{"formula": "diamond cubic silicon", "sg": "Fd-3m", "case": "Cl_Si center, charge +2, spin 1/2, about C2v symmetry, nucleus: Si with 4 Si at 2.35 to 2.37 Å, 3.54 Å from the atom with the most spin, mean of 2 alike", "xc": "DD-PBE0 on HSE06 geometries", "spin density integrated over the atom's Voronoi cell [electrons]": 0.011}
{"formula": "bare, unpassivated (100) TiN", "case": "F atom (bonded to Ti of the surface; one of 3 alike) of reacted NF3 (split into N (on N and Ti) and 3 × F (on Ti)), coverage 0.86 per nm²", "xc": "RPBE ΔSCF on r2SCAN+rVV10 geometries", "remark": "its lab check passed, but had no case like this; other products may be lower", "fluorine 1s electron binding energy below the Fermi level after calibration against a single experimental peak [eV]": 683.90}
{"formula": "rock-salt tantalum nitride", "case": "r2SCAN structure", "xc": "r2SCAN meta-GGA", "remark": "the lattice has imaginary phonons at 295 K in one or more functionals", "ρ₀λ product (constant mean free path approximation) [×10⁻¹⁶ Ω m²]": 4.63}
{"formula": "the Σ85 (13 1 0)[001] symmetric tilt grain boundary in bcc Mo", "xc": "r2SCAN meta-GGA", "remark": "may depend on the cell's size", "largest interstitial void radius, measured to the nearest nucleus [Å]": 2.36}
{"formula": "one ruthenium atom incorporated on the aluminum sublattice of NiAl at 4.2 Å below the Al/Ni-terminated (110) face", "xc": "RPBE on rescaled rev-vdW-DF2 geometries", "remark": "the same calculation in rev-vdW-DF2 missed its lab check on pure metals", "substitutional formation energy E_form (Ru supplied by solid ruthenium, Al removed to solid aluminum) [eV]": 1.96}
{"formula": "unimolecular decomposition CF3CO⁻ → F⁻ + CF2CO in vacuum", "case": "parent molecule: trifluoroacetyl radical", "xc": "ωB97M-V//ωB97X-D3(BJ)", "remark": "not checked against measurements", "dissociation energy at 0 K [eV]": 2.10}
{"formula": "gas-phase dissociative electron attachment e⁻ + Htfac → CF3C(OH)CHC(O)CH2⁻ (rearranged) + H", "case": "parent molecule: trifluoroacetylacetone (enol)", "xc": "ωB97M-V//ωB97X-D3(BJ)", "remark": "not checked against measurements", "thermochemical threshold at 0 K [eV]": 1.12}
{"formula": "titanium tin carbide MAX phase", "xc": "r2SCAN meta-GGA", "remark": "not checked against measurements", "ballistic conductance per unit area across the (0001) plane [×10¹⁵ S/m²]": 0.322, "ballistic conductance per unit area across the (10-10) plane [×10¹⁵ S/m²]": 0.639, "ballistic conductance per unit area across the (11-20) plane [×10¹⁵ S/m²]": 0.640, "ballistic conductance per unit area across the (10-11) plane [×10¹⁵ S/m²]": 0.642, "direction-averaged specific Sharvin conductance [×10¹⁵ S/m²]": 0.572}
{"formula": "bond scission of adsorbed BCl3 that gives BCl2* and Cl* on nickel (111)", "xc": "optB88-vdW//rev-vdW-DF2", "remark": "the same calculation in rev-vdW-DF2 missed its lab check", "Ea from the adsorbed reactant [eV]": 0.07, "apparent activation energy relative to the gas-phase reactant [eV]": -1.02}
{"formula": "gaseous HfCp2Br", "case": "name: bromobis(cyclopentadienyl)hafnium", "xc": "ωB97M-V without VV10//ωB97X-D3(BJ)", "μ [D]": 3.48}
{"formula": "C2H2 adsorbed on Al/Rh-terminated RhAl(110)", "xc": "RPBE//rev-vdW-DF2", "remark": "the same calculation in rev-vdW-DF2 missed its lab check on binding energies", "ΔG of adsorption at 200 °C and a pressure of 10 Pa, harmonic adsorbate model [eV]": -0.44, "ΔG of adsorption at 300 °C and a pressure of 10 Pa, harmonic adsorbate model [eV]": -0.18, "ΔG of adsorption at 400 °C and a pressure of 10 Pa, harmonic adsorbate model [eV]": 0.07}
{"formula": "reaction Sc(acac)3* → Sc(CH3C(O)CHC(CH2)O)(acac)2* + H* on Al/Sc-terminated Al3Sc(111)", "case": "acac: acetylacetonate", "xc": "harmonic transition-state theory on optB88-vdW//rev-vdW-DF2", "remark": "the same calculation in rev-vdW-DF2 missed its lab check on barriers", "log10(k1/s⁻¹), forward step, T = 200 °C": 5.8, "log10(k1/s⁻¹), forward step, T = 300 °C": 6.8, "log10(k1/s⁻¹), forward step, T = 400 °C": 7.6, "log10 of the site-normalized backward rate constant in s⁻¹ at unit coverages, 300 °C": 5.1, "common logarithm of the reaction probability per molecule striking the surface from the gas at 300 °C": 0.0}